Q: What does r2SCAN give for Ir4Si5 in P21/m, monoclinic?
A: The formation energy is -0.72 eV per atom.

Task: estimate the r2SCAN result for the Ir3Sm2Ge5 (121) surface in Ibam, orthorhombic.
Answer: work function φ 3.46 eV

Task: estimate the r2SCAN result for the Cu2SiSe3 (13-3) surface in Cc, monoclinic (remark: may be polar).
Answer: surface energy 0.36 J/m2

Task: estimate the r2SCAN result for fcc La in Fm-3m, cubic (treated as non-magnetic).
Answer: formation energy 0.01 eV per atom

Task: estimate the r2SCAN+U result for Cu3SiO4 in P4/n, tetragonal.
Answer: computed band gap 0.85 eV

Q: What does r2SCAN give for Al4FeMn3 in I4/mmm, tetragonal?
A: The shear modulus G is 77 GPa and the tensile modulus is 185 GPa.

Task: estimate the r2SCAN result for CdSr2TeO6 in P21/c, monoclinic.
Answer: density 6.18 g cm⁻³, formation energy ΔE_cp relative to the most competing phases -30 meV/atom and cohesive energy 4.57 eV per atom

Q: What does r2SCAN give for the ZrCa2F8 (103) surface in I-42m, tetragonal (remark: perhaps lowered by a distortion)?
A: The surface energy is 0.53 J/m2.